DFT results

Task: estimate the r2SCAN result for MgLa2GeO6 (C2/m, monoclinic).
Answer: mean distance d_avg of the 6 nearest atoms from the Ge site 1.895 Å